DFT results

AlN (aluminium nitride), (11-20) surface plane, 11.0 Å thin film by PET-OMAD-S (machine-learned potential) -> surface energy σ 2.37 J/m^2
CuS2Sc(11-20) surface (P3m1), 5.6 Å thin film by PW91 (remark: doubtful: it includes the strain energy of another functional's geometry) -> surface energy σ 0.74 J/m^2
γ-CuTi(110) surface, 6.6 Å thin film by PBE -> surface energy σ 1.84 J/m^2
Al9Pt2(001) surface (P2_1/c), 4.4 Å thin film by PBEsol -> surface energy σ 1.48 J/m^2
ordered Hf0.5Zr0.5O2(010) surface (Pc), 5.0 Å thin film by PBEsol -> surface energy σ 1.70 J/m^2
Cd4CsP3(11-20) surface (R-3m), 6.5 Å thin film by PBE+D3(BJ) (remark: doubtful: it includes the strain energy of another functional's geometry) -> surface energy σ 0.69 J/m^2
F6Na2Th(10-10) surface (P-62m), 15.6 Å thin film by PBEsol -> surface energy σ 0.26 J/m^2
β-Y2Si2O7 (C2/m), (110) surface, 16.1 Å film by PBEsol -> surface energy σ 1.04 J/m^2
PtCuAl4 (I422), (100) surface, 9.2 Å film by r2SCAN (remark: doubtful: it includes the strain energy of another functional's geometry) -> surface energy σ 1.37 J/m^2
GeLaPt2Si(100) surface (P4/nmm), 8.7 Å thin film by PBEsol (remark: doubtful: it includes the strain energy of another functional's geometry) -> surface energy σ 1.33 J/m^2
Al2N5Sc2Y(100) surface (C2/m), 4.6 Å thin film by PBE -> surface energy σ 2.64 J/m^2
BiSeI (bismuth selenide iodide) (Pnma), (010) surface plane, 8.4 Å thin film by LDA -> surface energy σ 0.40 J/m^2